Calculated properties

| Compound | Symmetry | Theory | Remark | Maximum zone-center phonon frequency (no LO-TO splitting) [cm⁻¹] |
|---|---|---|---|---|
| As1 S2 Tl1 | R3m | DFT-r2SCAN | without LO-TO splitting | 274 |